According to r2SCAN shifted to the HSE06 gap, monoclinic Na3HfF7 in Cm has a direct-transition absorption onset at α = 1 × 10⁴ cm⁻¹ of 9.02 eV, a theoretical onset energy in excess of the band gap E_g of 0.50 eV, a direct-transition absorption onset at α = 10 × 10⁴ cm⁻¹ of 9.49 eV, an α at 589 nm (direct transitions only) of 0.00 per μm and a limiting efficiency of a 0.5-micrometre-thick solar cell based on the direct absorption spectrum of 0.0 %.